Calculated properties

Within LDA, Cd<sub>2</sub>ZnSTe<sub>2</sub> in #119 is found to have a theoretical E<sub>g</sub> (direct) of 0.384 eV.
Within r2SCAN, CsNaIn2O2 in Cm is found to have a lowest optical phonon frequency at Γ (imaginary shown as negative) of 54.30 cm⁻¹, an average ε<sub>∞</sub> of 5.324 and a long-wavelength index of refraction (isotropic average) of 2.308.